First-principles data

Formula; Space group; Case; Theory; Result
Be₂Cd₃S₃Se₂; R3m, rhombohedral; -; OFR2; computed bandgap energy 0.9 eV
ordered Ge₀.₂₅Si₀.₇₅; P-4m2, tetragonal; -0.75% isotropic strain within the (001) plane; Tersoff (force field); volume 20 Å^3/atom